Computed values

diamond cubic Si [Fd3̄m], Zn_Si–Fᵢ complex, energetically preferred configuration in each charge state; DD-r²SCAN (remark: the spin is unsure); E(+1/0) - E_VBM 0.03 eV; pressure coefficient of ε(+1/0) − E_V -5 meV/GPa; pressure coefficient of E_C − ε(+1/0) -12 meV/GPa
amorphous InGaZnO_x (In/Ga/Zn molar ratio 1/4/1), O atom (of a hydroxyl; neighbours Ga at 1.92 Å (which has 5 O), Ga at 1.92 Å (5 O); H at 0.973 Å; 0.97 Å from the defect) at an O vacancy holding two H (charge +2; as one H on metal and a hydroxyl; the missing O was bonded to 2 Ga and 1 Zn; nearest metals Ga at 1.8 Å, Ga at 1.9 Å, Zn at 2.6 Å, Ga at 2.9 Å and Ga at 3.7 Å); r²SCAN (remark: such values missed their lab check; a learned potential made the glass); ¹⁷O QCC (C_Q) 7.05 MHz; asymmetry η_Q of the quadrupole coupling tensor 0.53
gas-phase dissociative ionization e⁻ + CrO2(OEt)2 → CrO(OEt)2⁺ + O + 2 e⁻; ωB97M-V//ωB97X-D3(BJ) (remark: not checked against measurements; the double hybrid and the other functionals disagree); thermodynamic energy threshold E_thr at 0 K 12.38 eV
Mo [Im3̄m], randomly distributed substitutional Ar on Mo sites, c = 6.0/100 per lattice site; LDA on PBEsol geometries; N(E_F) 0.64 states/(eV atom)
intermediate in the aqueous oxidation of the Ge-Sn bond of Ge(OH)3-SnH3 (a cluster model of GeSn) by peracetic acid, 3 further explicit waters, etchant at 1 mol/L, multistep oxidation; at this point: adduct; ωB97M-V/SMD//B3LYP-D4; Wiberg bond order (WBO) of the germanium–tin bond to the leaving group 0.86; IAO charge on the central Ge atom 1.22 e; IAO-derived partial atomic charge on the Sn being displaced 0.57 e
clean (101̄0) surface of wurtzite ZnO, surface O atom (bonded to 3 Zn, and to Ti of the adsorbate; level with the adsorbate-free surface's top heavy atom; one of 2 alike) beside the adsorbed product of the step Ti(OiPr)4 → Ti(OiPr)3* + OiPr*, adsorbate coverage of 0.75 per nm²; r²SCAN ΔSCF on r²SCAN+rVV10 geometries (remark: its lab check passed, but had no case like this; the product may have lower forms); BE(O 1s) relative to E_vac of the surface prior to adsorption (single-line experimental calibration) 535.57 eV; XPS chemical shift of O 1s from the substrate component 0.10 eV; initial-state contribution to the O 1s core-level shift relative to the substrate peak 0.24 eV; final-state (screening) contribution to the O 1s binding energy shift from the substrate line -0.14 eV
Cl at the Σ9 symmetric tilt GB in bcc W with boundary plane (114) and tilt axis [11̄0], interstitial site, solute coverage 4.69 atoms/nm²; PBEsol+SOC + Landauer transport (remark: the same calculation in r2SCAN missed its lab check on pure metals' clean boundaries; the solute changed the boundary's structure; the functionals differ widely on the added resistance; may not be converged); excess specific resistance relative to the clean boundary 0.11 fΩ m²; specific resistance 1.70 fΩ m²; mean electron reflectivity 57.9 %; areal Landauer conductance 0.3397 ×10¹⁵ S/m²
Mo at the Σ5 (001) twist grain boundary in fcc Ir, substituting for Ir, 2.71 solute atoms per nm²; PBEsol + Landauer transport (remark: the same calculation in r2SCAN missed its lab check on pure metals' clean boundaries; may not be converged); excess specific resistance relative to the clean boundary 0.117 fΩ m²; specific resistance 0.718 fΩ m²; mean electron reflectivity 59.4 %; areal Landauer conductance 0.8275 ×10¹⁵ S/m²
Pb-substituted Ruddlesden-Popper Sr₄Ti₃O₁₀ (2 Pb on Sr sites per 2 f.u.), lowest-energy ordering found, stress-free, space group P1̄, RP reference cell with a ≤ b; r²SCAN+rVV10 (remark: not checked against measurements); a 3.888 Å; cell length b 3.916 Å; lattice constant c 28.287 Å; V_f.u. 215.23 Å^3; average inter-octahedral bond angle at the shared anions 172.7 degrees; max. cell-angle deviation from 90° 1.6 degrees
SiBr₃N(CH₃)₂(a) → SiBr₂N(CH₃)₂(a) + Br(a) on the Si-terminated (110) face of Mo₅Si₃; r²SCAN+rVV10//rev-vdW-DF2 (remark: the same calculation in rev-vdW-DF2 missed its lab check); forward activation barrier from the adsorbed reactant 0.41 eV; transition-state energy relative to the gas-phase reactant -0.30 eV
substitutional titanium on the silicon site in the vicinity of the polar-face 4H-SiC/SiO₂ interface, 1.3 Å into the 4H-SiC from interface 2, the C face, (000-1), of 4H-SiC against SiO2, at a site bonded to 4 C, Fermi level at the VBM of 4H-SiC, against hcp Ti and Si; HISS (remark: one site in one model; includes a wider rearrangement of the stack; its depth differs with its charge; a hybrid's energy for a metal is a doubtful reference; not checked against measurements); formation energy of the -2 charge state 7.23 eV
a-InGaZnO₄ with 6.9 OH/nm², reaction O-H* + O-GaMe2* → (O)2GaMe* + CH4 (later ligand exchange; following O-H* + GaMe3 → O-GaMe2* + CH4; the grafted Ga is bonded to two O of the surface), periodic surface cell, 1.16 nm²; rev-vdW-DF2//r²SCAN+rVV10 (remark: r2SCAN+rVV10 missed its lab check on barriers; one patch of a glass that a learned potential made; other bonds change too; the ligand first passes to the surface, so it's no direct exchange); E_a, largest rise from a local minimum to a saddle point 1.41 eV; backward barrier, largest climb from a minimum to a saddle 1.09 eV